Calculated properties

Within rVV10, SnSSe (P-6m2) is found to have a lattice constant a of 3.839 Å, a lattice constant c of 11.47 Å, a density of 5.212 g/cm³, a mean distance to the nearest neighbour of 2.800 Å and a mean distance from Sn to its 6 nearest neighbours of 2.800 Å. A neutral Al interstitial in MgCu2-type SrAl2 (Fd-3m) (24-atom cell, Al-rich) was studied in BLYP (remark: doubtful: it includes the strain energy of another functional's geometry), where its formation energy equals 2.10 eV. The (001) surface of rock-salt HfN (Fm-3m) (6.8 Å film) was studied in DFT (r2SCAN) (remark: doubtful: it includes the strain energy of another functional's geometry), where its surface energy equals 1.70 J/m2. Within DFT-PBE, a germanium atom occupying an aluminum lattice site (GeAl) (site 2 of 3) in Al₅Ni₂ (No. 166) (1 in 20) is found to have a density of states within about 0.4 eV of the Fermi level of 0.391 states/eV per atom. The (112̄0) surface of hexagonal zinc selenide (4.0 Å film) was studied in DFT-PBE, where its electron affinity equals 3.33 eV. Experiment gives ZnSe (F-43m) an electron affinity of 3.9 eV. Ta3Nb2Si3C2 (Imm2) was studied in DFT-PBEsol (remark: doubtful: the cell and its end members may not have kept one structure), where its energy of mixing from Ta3Nb2C5 and Ta3Nb2Si5 in the Immm structure equals 145.6 meV/atom. The (112̄0) surface of rhombohedral antimony (No. 166) (8.8 Å film) was studied in DFT (LDA) (remark: doubtful: it includes the strain energy of another functional's geometry), where its surface energy equals 0.57 J/m2. Ga₄C₃ (No. 166) was studied in PBE+D3(BJ), where its calculated gap between filled and empty levels equals 0.151 eV.